Calculated properties

Q: What does transition-state theory on HSE06-D3(BJ)//r2SCAN+rVV10 give for HfCl4 adsorbed on a full inhibitor layer of (dimethylamino)trimethylsilane (bound by SiMe3(NMe2) + H* → SiC3H9* + C2H7N; 0.7 per nm²) on methylated a-SiO2 representing SiOCH, with surface densities of 2.8 nm⁻² for Si-CH3 and 1.4 nm⁻² for OH (1.45 nm² supercell) (remark: not checked against measurements; one patch of a glass that a learned potential made; the slab may have a lower form; with estimated vibrations)?
A: The log10 of the rate constant of molecular desorption in s⁻¹ (150 °C) is 10.3, the log10 of the rate constant of molecular desorption in s⁻¹ (250 °C) is 11.5 and the log10 of the rate constant of molecular desorption in s⁻¹ (350 °C) is 12.3.